According to PBEsol at r2SCAN's lattice, the Si-vacancy pair (Si_Zn–V_Zn) in zincite (zinc oxide) (charge 0, C1 symmetry, local vibrational mode: the highest of 5 found about its light atoms, mainly a stretch of O-Si) (remark: its lab check passed, but had no case like this; further local modes may be missing) has a harmonic wavenumber ν̃ of 908 cm⁻¹. At the PBEsol level, the band of the symmetric C-H stretch of CH3 bonded to N (6 modes per cell) at the reacting site after the step Zn-O-H* + Hf(NMe2)4 → Zn-O-Hf(NMe2)3* + HNMe2 (earlier: ZnMe2 binds at O-H and loses Me as CH4, then H2O replaces the grafted group's Me with OH, releasing CH4) on α-cristobalite SiO2(101) with 4.9 single silanols per nm² (1.6 nm² cell) (remark: such values missed their lab check in r2SCAN+rVV10; the product may have lower forms) shows an intensity-weighted band center in the harmonic approximation of 2874 cm⁻¹. According to r2SCAN, the O-O pair (Oᵢ–Oᵢ) in β-gallium oxide (charge 0, at a 3-fold site of O, C1 but nearly Cs symmetry, local vibrational mode: the 2nd highest of 2, mainly a stretch of O-O) (remark: its lab check passed, but had no case like this) has a harmonic wavenumber ν̃ of 970 cm⁻¹, a harmonic frequency calculated in the 80-atom host supercell with one k-point of 968 cm⁻¹, a harmonic frequency with ¹⁸O replacing ¹⁶O at both O sites of the defect of 947 cm⁻¹ and a harmonic wavenumber ν̃ with oxygen-18 substituted for one oxygen-16 atom at a distance of 1.47 Å from the defect's oxygen of 940 cm⁻¹. At the RPBE at r2SCAN's lattice level, the La-N pair (La_Zr–N_O) in HZO (HfZrO₄) [Pc] (polar orthorhombic phase, Hf and Zr in alternate (001) planes, charge 0, at a 3-fold site of O, C1 symmetry, local vibrational mode: the only one, mainly a stretch of O-N) (remark: its lab check passed, but had no case like this; may lie within the host's longitudinal optical band) shows a harmonic wavenumber ν̃ of 772 cm⁻¹.